- Cs1 O12 Rb4 Sn8 Tl3 in No. 146: DFT-r2SCAN formation energy -1.38 eV per atom
- Ga2 Mg2 N4 Sr1 in No. 83: DFT-r2SCAN formation energy -0.83 eV per atom
- K2NiF4-type strontium orthostannate in No. 139: DFT-r2SCAN formation energy -2.64 eV per atom
- B2 Hf2 O7 in No. 11: DFT-HSE06 formation energy -3.11 eV per atom
- Mg20PdZr9O40 in C2/m: DFT-r2SCAN formation energy -3.08 eV per atom
- Cd1 Pb3 S4 in No. 12: r2SCAN+rVV10 formation energy -0.68 eV per atom
- Au2 Si2 Sm1 in No. 139: DFT-r2SCAN formation energy -0.65 eV per atom
- CdS2 in Pnnm: DFT-r2SCAN formation energy -0.46 eV per atom
- Ag2 Rb1 S4 V1 in No. 40: r2SCAN+rVV10 formation energy -0.79 eV per atom
- La4 Li1 Ni1 in No. 216: DFT-r2SCAN formation energy -0.10 eV per atom
- Al5 Rb2 Ru12 Sb2 Zr9 in No. 115: DFT-r2SCAN formation energy -0.70 eV per atom
- As1 S4 Sc4 in No. 87: DFT-r2SCAN formation energy -2.01 eV per atom
- CaMgSi (calcium magnesium silicide) in No. 129: vdW-DF-cx formation energy -0.46 eV per atom
- Be1 Ga2 O8 Si2 in No. 142: DFT-r2SCAN formation energy -2.60 eV per atom
- Mo3 Na2 Ni2 O12 in No. 33: r2SCAN+U formation energy -1.91 eV per atom
- Hg4Hf5N4 in P63/mmc: DFT-r2SCAN formation energy -1.16 eV per atom
- B1 Si5 W3 in No. 63: DFT-r2SCAN formation energy -0.24 eV per atom
- Ag1 Hg1 Pd4 Y1 in No. 65: DFT-r2SCAN formation energy -0.55 eV per atom
- InSbS3 in R-3: r2SCAN+rVV10 formation energy -0.46 eV per atom
- Al15 Au1 O40 Ti8 in No. 6: DFT-HSE06 formation energy -3.00 eV per atom
- Fe1 Ir2 in No. 71: DFT-r2SCAN formation energy -0.05 eV per atom
- Hf5 Ni21 Pt5 Te10 in No. 79: DFT-r2SCAN formation energy -0.35 eV per atom
- ordered CdSn0.5Ge0.5N2 in No. 31: DFT-r2SCAN formation energy 0.04 eV per atom
- C7 Pb3 Zr8 in No. 164: DFT-r2SCAN formation energy -0.82 eV per atom